DFT results

* Na<sub>4</sub>H<sub>3</sub>F in #139: HSE06 hybrid DFT mean electron mass 0.53 electron masses
* Cs<sub>2</sub>HfBrI<sub>5</sub> in #107: TASK (remark: doubtful) mean electron mass 1.45 electron masses
* Rb<sub>3</sub>AsO<sub>4</sub> in #173: HSE06 hybrid DFT mean electron mass 0.65 electron masses
* BaSrMgSb<sub>2</sub> in #36: HISS mean electron mass 0.29 electron masses
* NaSr<sub>2</sub>O<sub>6</sub>I in #148: r2SCAN meta-GGA mean electron mass 0.60 electron masses
* Cu<sub>2</sub>ZnHfSe<sub>4</sub> in #121: optB88-vdW (remark: doubtful) mean electron mass 0.57 electron masses
* Be2Si2As3P in C2: r²SCAN+D3(BJ) mean electron mass 0.39 electron masses
* Li<sub>2</sub>Ba<sub>2</sub>SbBi in #187: rVV10 mean electron mass 0.34 electron masses
* Mg<sub>2</sub>ZnCdSe<sub>4</sub> in #8: r2SCAN meta-GGA mean electron mass 0.17 electron masses
* SnPt<sub>3</sub>O<sub>8</sub> in #12: r2SCAN meta-GGA mean electron mass 1.38 electron masses
* SrGe2Se3 in P-3m1: DFT (PBEsol) mean electron mass 0.18 electron masses
* Ba<sub>2</sub>TlInBr<sub>5</sub>Cl in #1: MGGAC (remark: doubtful) mean electron mass 1.46 electron masses